cubic Mn2NiSi (#216), at the lattice parameters of Mn2RuSi | GGA-PBE | electronic density of states near the Fermi level (within about 0.2 eV): 0.799 states/eV per atom | mean carrier speed at the Fermi energy: 1.242 10⁵ m/s | spin polarisation of the electronic states near the Fermi level: 63.14 % | max. atomic spin moment ms: 2.929 Bohr magnetons
monoclinic ordered NbAs0.25P0.75 (#5), -1% biaxial strain parallel to (001) | LDA (remark: doubtful) | electronic density of states near the Fermi level (within about 0.2 eV): 0.105 states/eV per atom
AgGaSSe (P3m1) | PBE+D3 | electronic density of states near the Fermi level (within about 0.2 eV): 0.401 states/eV per atom
tetragonal ZrSi3 (#139) | GGA-PBE | electronic density of states near the Fermi level (within about 0.2 eV): 0.495 states/eV per atom
hexagonal Ta3Co3Ge2Si (#174) | WC | electronic density of states near the Fermi level (within about 0.2 eV): 0.752 states/eV per atom
In3AsSb2 (P3m1) | r²SCAN (remark: doubtful) | electronic density of states near the Fermi level (within about 0.2 eV): 0.019 states/eV per atom
orthorhombic TiPtSi2 (#47) | GGA-PBEsol | electronic density of states near the Fermi level (within about 0.2 eV): 0.543 states/eV per atom | mean carrier speed at the Fermi energy: 4.484 10⁵ m/s
orthorhombic ordered Ta0.75Nb0.25C (#65), +3% axial strain in the [001] direction | GGA-PBE | electronic density of states near the Fermi level (within about 0.2 eV): 0.333 states/eV per atom | uniaxial tensile stress (negative in compression): 13.55 GPa